Computed values

We ran r²SCAN on tetragonal Ti3PtZn2 in #99 (remark: without LO-TO splitting) and found that its highest phonon wavenumber at q = 0 (without LO–TO splitting) is 295 cm-1.
We ran GGA-PBEsol on LaNiSi in I41md and found that its formation energy from the elements is -0.73 eV/atom.